When Hf5 Rh1 Sb2 in #140 is calculated with PET-MAD-S 1.6 (machine-learned potential), the enthalpy of formation is -0.62 eV per atom.
When a neutral platinum vacancy (6-fold site) in Pt5 Sr1 in #191 (cell size N_atoms = 36) is calculated with DFT-PBEsol, the density of states N(E) averaged over approximately EF ± 0.4 eV is 0.706 states/eV per atom.
When a zinc substitutional on nickel in N1 Ni3 in #182 (substitution level 1/18) is calculated with r2SCAN+rVV10, the density of states N(E) averaged over approximately EF ± 0.4 eV is 0.525 states/eV per atom.
When Cs1 H1 (10-10) in #194 (14.9 Å thick film) is calculated with SCAN+rVV10, the ionization potential (IP) is 2.33 eV.
When fluorite-type AuAl₂ is calculated with DFT (r2SCAN), the enthalpy of formation is -0.49 eV per atom. Measurements on it find a formation enthalpy of -0.437 eV/atom (298 K).
We ran N12 on In1 Sb3 Se6 (010) in #11 (6.1 Å thick film) and found that its EA is 4.11 eV.
When the (110) surface of MnPd3Al4 in P4/mmm (6.3 Å film) is calculated with HSE12, the density of states N(E) averaged over approximately EF ± 0.2 eV is 0.296 states/eV per atom, the electron spin polarization in an energy window around EF is -3.62 % and the maximum atom-resolved spin moment is 4.042 μ_B.
We ran BLYP on Li1 Rh4 Sn7 in #1 (middle impurity pair) and found that its density of states N(E) averaged over approximately EF ± 0.4 eV is 0.450 states/eV per atom.
We ran DFT (r2SCAN) on Al6 Co5 Fe1 in #65 and found that its a-axis lattice constant is 3.994 Å, its lattice parameter b is 11.98 Å and its c is 5.652 Å.
When the (110) surface of MgAgSn in F-43m (4.6 Å film) is calculated with DFT (r2SCAN), the mean nearest-neighbor separation is 2.740 Å, the geometric slab thickness excluding atomic radii is 2.316 Å and the minimum atomic pair distance r_min is 2.706 Å.
We ran r2SCAN+rVV10 on Ir3 Y1 (100) in #12 (8.6 Å thick film) and found that its work function φ is 4.48 eV.
When a tungsten substitutional on scandium in Al1 Ga1 Sc1 in #187 (substitution level 1/12) is calculated with DFT (LDA), the density of states N(E) averaged over approximately EF ± 0.4 eV is 0.385 states/eV per atom.